DFT results

Task: estimate the HSE result for a Ga atom (bonded to 3 N at 1.96 to 2.09 Å and 1 Ga at 2.65 Å; 1.8 Å from the defect's centre; 6.2 Å into the GaN from the interface at the Ga face (0001) of GaN) at an N vacancy (charge -1; 6.0 Å into the GaN from the interface at the N face (000-1) of GaN) in a stack of GaN with Si3N4 films on its polar faces (remark: one small model of the interface).
Answer: intrinsic-atomic-orbital (IAO) charge of Ga (ground state) 0.56 e